Computed values

Q: What does PBE+D3(BJ) give for Al4AsSb3 (space group P-43m)?
A: The heat of formation is -0.14 eV per atom.

Q: What does r2SCAN meta-GGA give for the (110) surface of Ti2CoAl3 (space group P4mm) (6.1 Å film)?
A: The E_vac − EF is 4.16 eV.

Q: What does r2SCAN meta-GGA give for a neutral In vacancy in InAlSb2 (space group I-42d) (32-atom cell)?
A: The computed width of the largest electronic gap close to EF is 0.960 eV and the computed gap between the highest occupied and lowest unoccupied levels is 0.000 eV.

Task: estimate the DFT (PBEsol) result for a PdNiInSb(1 0 0) slab (space group Pmn2_1) (thickness t = 7.3 Å).
Answer: E_vac − EF 4.51 eV

Q: What does revPBE+D3(BJ) give for a two-dimensional crystal of Sb2Cl3I3 (space group P31m) (2 monolayers)?
A: The computed minimum direct band gap is 1.861 eV.

Q: What does DFT-LDA give for a two-dimensional crystal of NbSnS4 (space group P2/m) (4 monolayers)?
A: The average DOS within approximately ±0.2 eV of the Fermi level is 0.429 states/eV per atom.

Task: estimate the PBEsol0 result for In6As3Sb2P (space group P31m).
Answer: computed Eg 0.93 eV

Task: estimate the DFT (PBEsol) result for GeSi5C5Sn (space group P3m1).
Answer: average DOS within approximately ±0.4 eV of the Fermi level 0.157 states/eV per atom